Simulation summary

Task: estimate the derived from Eliashberg theory (on r2SCAN's linear response, with PBEsol's spin-orbit correction) result for rock-salt ThN (Fm-3m).
Answer: depairing current density without defects 97.2 MA/cm²

Task: estimate the derived from Eliashberg theory (on r2SCAN's linear response, with PBEsol's spin-orbit correction) result for MoPt4 (Immm) (spin-orbit: if heavy).
Answer: depairing current density without defects 11.11 MA/cm²

Task: estimate the derived from Eliashberg theory (on r2SCAN's linear response, with PBEsol's spin-orbit correction) result for Lu2AsTe (R-3m).
Answer: depairing current density without defects 0.00 MA/cm²

Task: estimate the derived from Eliashberg theory (on r2SCAN's linear response, with PBEsol's spin-orbit correction) result for hexagonal Ta2N (P-31m).
Answer: depairing current density without defects 2.6 MA/cm²

Q: What does derived from Eliashberg theory (on r2SCAN's linear response, with PBEsol's spin-orbit correction) give for HfZrOs2 (Fm-3m)?
A: The depairing current density without defects is 0.00 MA/cm².

Task: estimate the derived from Eliashberg theory (on r2SCAN's linear response, with PBEsol's spin-orbit correction) result for Sn4Sb2P (R-3m).
Answer: depairing current density without defects 8.8 MA/cm²

Task: estimate the derived from Eliashberg theory (on r2SCAN's linear response, with PBEsol's spin-orbit correction) result for Ac2Hg2Sn3 (C2/m).
Answer: depairing current density without defects 0.90 MA/cm²